Compound & Space group & Case & Theory & Remark & Result \\
\hline
amorphous TiO2 with 4.1 OH per nm² & - & reaction O-H* + Ru(tmm)(CO)3 → O-Ru(CO)3(tmm·H)* (Ru(tmm)(CO)3 = tricarbonyl(trimethylenemethane)ruthenium), 1.46 nm² cell & rev-vdW-DF2//r2SCAN+rVV10 & not checked against measurements; one patch of a glass that a learned potential made & reaction energy (from the separated reactants to the adsorbed products) -1.02 eV \\
the gas-phase ligand exchange MoO2Cl2 + AlH3 → MoH(O)2Cl + AlH2Cl & - & - & transition-state theory with Eckart tunneling on ωB97M-V//ωB97X-D3(BJ) & not checked against measurements; in ωB97M-V at 300 °C it's limited by collisions, so only an upper bound; overstated, as the saddle lies below the reactants & log10 of the rate constant in cm³ molecule⁻¹ s⁻¹ (100 °C, high-pressure limit) -9.4; log10 of the rate constant in cm³ molecule⁻¹ s⁻¹ (200 °C, high-pressure limit) -9.3; log10 of the rate constant in cm³ molecule⁻¹ s⁻¹ (300 °C, high-pressure limit) -9.3; log10 of the rate constant in cm³ molecule⁻¹ s⁻¹ (400 °C, high-pressure limit) -9.5 \\
bare TiC(100) slab & - & reaction HfCl4 → HfCl3* + Cl* at a full inhibitor layer of butanethiol (bound by BuSH → C4H9S* + H*; 2.5 per nm²), A = 1.21 nm² per cell & optB88-vdW//r2SCAN+rVV10 & not checked against measurements & reaction energy (from the separated reactants to the adsorbed products) -1.87 eV \\
amorphous SiO2 with a surface OH density of 4.1 nm⁻² & - & band of the rock of CH3 bonded to Si (the highest in wavenumber of 3 such; 2 modes per cell) at the reacting site after the step O-H* + SiMe3Cl → O-SiMe2Cl* + CH4, in-plane cell area of 1.5 nm² & r2SCAN+rVV10 & one small patch, and a learned potential made the glass; the product may have lower forms & share of the named motion in the band 76 % \\
F loss from SiF3* to give SiF2* and F* on the Si-terminated (10-11) facet of hexagonal-phase MoSi2 & - & - & r2SCAN+rVV10//rev-vdW-DF2 & not checked against measurements & reaction energy (each species adsorbed separately) -0.03 eV \\
amorphous InGaZnO4 & - & O atom (bonded to 3 In and 1 Ga; 3.58 Å from the defect) at an O vacancy (charge 0; the missing O was bonded to 1 In and 3 Zn; nearest metals Zn at 1.6 Å, In at 1.7 Å, Zn at 1.8 Å, Zn at 2.8 Å and Zn at 3.3 Å) & DFT-r2SCAN & not checked against measurements; a learned potential made the glass; includes a lasting rearrangement of the glass; with the core hole its sign may differ & initial-state O 1s binding-energy shift (relative to its element's mean in the defect-free film) -0.23 eV; initial-state O 1s binding-energy shift (relative to the same atom without the defect) -0.22 eV \\
β-Si3N4(0001) with 6.0 OH and 6.0 NH per nm² & - & Cl atom (in Cl3Hf; bonded to Hf; one of 3 alike) of the adsorbed product of the step O-H* + HfCl4 → O-HfCl3* + HCl, coverage 0.67 per nm² & PBEsol ΔSCF on r2SCAN+rVV10 geometries & its lab check passed, but had no case like this; the surface is metastable, as it has a lower form; the product may have lower forms & core-level Cl 2p3/2 binding energy (from the vacuum level of the adsorbate-free surface, calibrated to one measured line) 205.44 eV \\
bond cleavage in gaseous InH(OH)⁻ yielding In(OH)⁻ and a neutral H atom & - & - & ωB97M-V//ωB97X-D3(BJ) & not checked against measurements & dissociation energy at 0 K 2.59 eV \\
gas-phase reaction AlCl2(OtBu) → AlCl2(OH) + Me2C=CH2 & - & - & ωB97M(2)//PBE0-D3(BJ) & not checked against measurements & activation enthalpy at 298 K (one step) 234.1 kJ/mol \\
SiCl2* -> SiCl* + Cl* on IrSi(011) with Si termination, in the b < a < c setting & - & - & harmonic transition-state theory on r2SCAN+rVV10//rev-vdW-DF2 & the same calculation in rev-vdW-DF2 missed its lab check on barriers & log10 of the forward rate constant in s⁻¹ (200 °C) 8.7; log10 of the forward rate constant in s⁻¹ (300 °C) 9.4; log10 of the forward rate constant in s⁻¹ (400 °C) 10.0; log10 of the backward rate constant in s⁻¹ (300 °C, per site at unit coverages) 8.9; log10 of the reaction probability per collision from the gas (300 °C) 0.0 \\
amorphous In-Zn oxide (In:Zn = 2:1) & - & In atom (neighbours O at 2.04, 2.18, 2.24 and 2.30 Å; H at 1.81 Å; nearest metal In at 3.31 Å; 1.81 Å from the defect) at an O vacancy holding one H (charge +1; as H on metal; the missing O was bonded to 3 In; nearest metals In at 1.8 Å, In at 2.1 Å, In at 3.5 Å, In at 3.6 Å and In at 3.6 Å) & HSE06 ΔSCF on r2SCAN geometries & not checked against measurements; a learned potential made the glass; includes a lasting rearrangement of the glass; without the cell's charged background, about 0.2 eV higher per unit of positive charge & core-level In 3d binding-energy shift (relative to its element's mean in the defect-free film) 0.02 eV \\
gaseous CoFCl & - & name: chlorofluorocobalt & ωB97M-V//ωB97X-D3(BJ) & - & change in the cation's energy on relaxing from the neutral's geometry -0.20 eV; change in the anion's energy on relaxing from the neutral's geometry -0.05 eV \\
F-doped silicon oxide (SiOF) with 7 at.% F (amorphous Si36F8O68 model) & - & reaction Si-O + HCl → Si-Cl + H-O of one molecule with one Si-O bond, representative site, bond length 1.6 Å, first shell of attacked Si: 3 O + 1 F, first shell of leaving O: 2 Si at 136° to the bond, product-state value & r2SCAN+rVV10 & the glass is a bond-switching model & distance from the attacked Si to the leaving O 2.79 Å; distance from the attacked Si to the molecule's Cl 2.00 Å; distance from the molecule's Cl to the transferred H 3.17 Å; distance from the leaving O to the transferred H 0.97 Å \\
gas-phase dissociative attachment (e + Sn(OAc) → OAc + Sn⁻) & - & - & PBE0-D3(BJ)//ωB97X-D3(BJ) & not checked against measurements & thermochemical threshold energy at 0 K 2.65 eV \\
titanium nitride TiN & Fm-3m & close-packed A-type step (square microfacet) on the N-terminated (111) surface, unreconstructed single-layer step, vicinal (113) surface, terrace width 4.3 Å, second most stable edge termination in PBEsol at mid-range chemical potentials, lowest-coordinated atom Ti (CN 3), deficit of 1.3 N atoms per period relative to bulk and terraces & DFT-PBEsol & such dipoles came out smaller than the few measured ones & step dipole moment per period (positive if it lowers the work function) 1.429 D \\
FeSi-type RuSi & - & Cu in an interstitial position, chemical potentials referenced to the elemental phases & rev-vdW-DF2 with HSE06 band edges & an unsure finite-size correction; a lower state may be missing; not checked against measurements & formation energy with Fermi level in mid gap 3.63 eV; most stable charge with Fermi level in mid gap 1 e \\
the gas-phase dissociative ionization e⁻ + SbH2(SiH3) → SbH(SiH3) + H⁺ + 2 e⁻ & - & - & B2GP-PLYP-D3(BJ)//ωB97X-D3(BJ) & not checked against measurements & thermochemical threshold energy at 0 K 16.26 eV \\
fcc Al & - & vacancy-mediated vanadium diffusion on the Al sublattice, path: the lowest for long-range travel & DFT-PBEsol & this method missed its lab check & lowest principal value of the saddle's elastic dipole less the ground state's orientation average (positive if it expands the crystal) -1.5 eV; middle principal value of the saddle's elastic dipole less the ground state's orientation average (positive if it expands the crystal) 2.1 eV; highest principal value of the saddle's elastic dipole less the ground state's orientation average (positive if it expands the crystal) 7.7 eV \\
substrate-free Hf0.5Zr0.5O2 film 5 cation layers thick, cut parallel to the (101) plane of the tetragonal P42/nmc crystal & - & indices in the a, b, c = 3.6, 3.6, 5.2 Å setting, Hf/Zr alternating plane by plane, after adsorption of 6 H2O per side per 45 Å² cell & r2SCAN on r2SCAN+rVV10 geometries & not checked against measurements & energy relative to the bulk monoclinic (P21/c) phase and free H2O at 0 K -116.7 meV per cation; energy of the crystal that it was cut from relative to the bulk monoclinic (P21/c) phase 114.1 meV per cation \\
RhH(PF3)2(ads) → RhH(PF3)(ads) + PF3(ads) on Rh(111) & - & - & harmonic transition-state theory on optB88-vdW//rev-vdW-DF2 & the same calculation in rev-vdW-DF2 missed its lab check on barriers; a bond is so stretched that an adsorbate may be little more than its pieces; a ligand is bound by another atom than usual & log10 of the forward rate constant in s⁻¹ (200 °C) 12.0; log10 of the forward rate constant in s⁻¹ (300 °C) 12.2; log10 of the forward rate constant in s⁻¹ (400 °C) 12.3 \\
thermal atomic layer deposition of Mo on Mo(111) from MoO2Cl2 and N2H4, with MoO2Cl2 dosed first & - & doses: 10 Pa for 2 s then 100 Pa for 10 s, with 5 s purges & a mean-field microkinetic model on optB88-vdW//rev-vdW-DF2 (worse than guessing on published processes) & this model missed its lab check; saturation is unsure, as dense layers rebuild the surface; no growth of Mo, with solid MoN favoured; that may be false, as this functional puts deposition too far uphill & net Mo growth per cycle (100 °C) 0.00 atoms/nm²; net Mo growth per cycle (200 °C) 0.00 atoms/nm² \\
aqueous cleavage of the Si-O bond of Si(OPO(OH)2)(OSiH3)2-OSiH3 (a cluster model of SiO2) by HF2⁻ & - & 3 additional explicit H₂O, etchant at 1 mol L⁻¹, alternative pathway (associative) rather than the lowest found & r2SCAN-D4/SMD//B3LYP-D4 & this method missed its lab check & Gibbs energy barrier at 25 °C (largest rise from the reactants or any minimum reached first) 26.5 kJ/mol \\
the gas-phase reaction SeCl(NCO) → SeCl + NCO & - & - & r2SCAN-D4//PBE0-D3(BJ) & not checked against measurements & bond dissociation enthalpy at 298 K 235.7 kJ/mol \\
Al(CH3)-covered Ru(0001) & - & in-plane cell area 1.02 nm² & rev-vdW-DF2 & not checked against measurements & mean formation energy per adsorbate (1.0 per nm², against Al(s), CH4(g) and H2(g)) -1.04 eV; mean formation energy per adsorbate (5.9 per nm², against Al(s), CH4(g) and H2(g)) -1.25 eV; mean formation energy per adsorbate (6.9 per nm², against Al(s), CH4(g) and H2(g)) -1.26 eV; mean formation energy per adsorbate (8.8 per nm², against Al(s), CH4(g) and H2(g)) -1.12 eV; mean formation energy per adsorbate (9.8 per nm², against Al(s), CH4(g) and H2(g)) -0.97 eV; mean formation energy per adsorbate (11.8 per nm², against Al(s), CH4(g) and H2(g)) -0.53 eV \\
reaction Al(CH3CH(CH2)CH3)3Cl* → Al(CH3CH(CH2)CH3)2Cl* + CH3CH(CH2)CH3* on Al-terminated θ-CuAl2(001) & - & - & RPBE//rev-vdW-DF2 & only an estimate, as no saddle converged & activation barrier from the adsorbed reactant 0.26 eV \\
clean Si(001)-2×1 & - & band of the antisymmetric C-H stretch of CH3 bonded to Si (2 modes per cell) at the reacting site after the step SiH3CH3(g) → SiH2CH3* + H* (at neighbouring atoms of two dimers in one row (bare Ge and bare Ge)), 2.4 nm² cell & r2SCAN+rVV10 & the product may have lower forms & harmonic wavenumber (intensity-weighted mean) 3099 cm-1; anharmonic wavenumber (Morse estimate) 2969 cm-1; harmonic wavenumber with D in place of H 2293 cm-1 \\
the reaction CHC* → CH* + C* on Si-terminated C49-TiSi2(021) (axes a < c < b) & - & - & optB88-vdW//rev-vdW-DF2 & not checked against measurements & reaction energy (each species adsorbed separately) -0.71 eV \\
Al substituting for Ni at the asymmetric 35.4° grain boundary (1 -4 1)/(-11 -4 5) (Σ27) in CsCl-type NiAl & - & lowest arrangement found, 1.92 antisite atoms per nm² & r2SCAN + Landauer transport & this method missed its lab check on pure metals' clean boundaries; includes any change in the boundary's own structure & specific resistance added to the clean boundary's -0.018 fΩ m² \\
gaseous AlH & - & name: aluminium monohydride & B2GP-PLYP-D3(BJ)//ωB97X-D3(BJ) & not checked against measurements; more diffuse functions might bind the anion more & adiabatic electron affinity 0.12 eV; anion vertical detachment energy 0.11 eV \\
wurtzite-type ZnO(10-10), clean surface & - & reaction ZnCl2(N2H4)* + N2H4(g) → ZnCl2(N2H4)2* at a top Zn atom (originally bonded to 3 O), surface area of 1.34 nm² per cell & HSE06-D3(BJ)//r2SCAN+rVV10 & not checked against measurements; a state may be metastable; the last uptake includes an O atom's return to its site & reaction energy of the ligand's uptake -0.71 eV \\
gas-phase reaction MoHCl4⁻ → MoCl4 + H⁻ & - & - & ωB97M-V//ωB97X-D3(BJ) & not checked against measurements & dissociation energy at 0 K 4.16 eV \\
N at the asymmetric 52.2° grain boundary (3 -4 0)/(2 -11 10) (Σ75) in fcc Ir & - & lowest arrangement found, 3.61 solute atoms per nm² & r2SCAN + Landauer transport & this method missed its lab check on pure metals' clean boundaries; the solute changed the boundary's structure & specific resistance added to the clean boundary's 0.133 fΩ m²; specific resistance 0.720 fΩ m²; mean electron reflection probability (incident from the (3 -4 0) grain) 59.6 %; mean electron reflection probability (incident from the (2 -11 10) grain) 59.0 %; Landauer conductance per area 0.8238 ×10¹⁵ S/m² \\